First-principles data

* cubic AlP (aluminum monophosphide) [F-43m], fully relaxed (111)[11-2] shear deformation: RPBE Cauchy shear stress at 21% shear strain 5.45 GPa, Cauchy shear stress at 24.5% shear strain 5.93 GPa, Cauchy shear stress at 28% shear strain 6.32 GPa, Cauchy shear stress at 31.5% shear strain 6.63 GPa, Cauchy shear stress at 35% shear strain 6.73 GPa, Cauchy shear stress at 38.5% shear strain 6.72 GPa